HISS + one-dimensional multiphonon theory with HSE06 coupling run on bixbyite In2O3 [No. 206], technetium substituting for indium, 6-fold O-coordinated In site, mean distance 2.18 Å, total magnetic moment 2 μB for q = +2 and 3 μB for q = +1, metastable configuration for q = +2 (remark: other routes probably dominate; depends on where the coupling is taken; such values missed their lab check badly, and real capture can be far faster) finished: electron capture cross-section σn at 300 K via direct multiphonon emission, defect charge q = +2 before capture = 2.3e-20 cm²
HSE06 + one-dimensional multiphonon theory run on alpha-Al2O3, arsenic substituting for oxygen, spin-polarized, total moment 0 μB at charge state +3 and 1 μB at charge state +2, not the lowest-energy structure but a metastable one at charge state +2 (remark: it has rearranged away from the named sites; one charge is never the lowest (negative U); from an extrapolated curve; other routes probably dominate; depends on where the coupling is taken; such values missed their lab check badly, and real capture can be far faster) finished: electron capture cross-section σn at 300 K via direct multiphonon emission, defect charge q = +3 before capture = 1.1e-18 cm², electron capture cross-section σn at 150 K via direct multiphonon emission, defect charge q = +3 before capture = 3.8e-19 cm², electron capture cross-section σn at 450 K via direct multiphonon emission, defect charge q = +3 before capture = 4.3e-18 cm², Cn (300 K, direct multiphonon capture, defect charge q = +3 before capture) = 2.1e-11 cm³/s, thermal activation energy of σn near 300 K, electron capture at q = +3 = 0.07 eV